DFT results

compound & system & functional & remark & solute segregation energy to the energetically preferred site from a substitutional site in bulk Al3Sc (negative if bound) [eV] \\
\hline
Ni substituting for Sc at the Σ3 (112)[1-10] symmetric tilt grain boundary in L12 Al3Sc & one solute atom per 1.64 nm² & GGA-PBEsol & not checked against measurements & -1.06 \\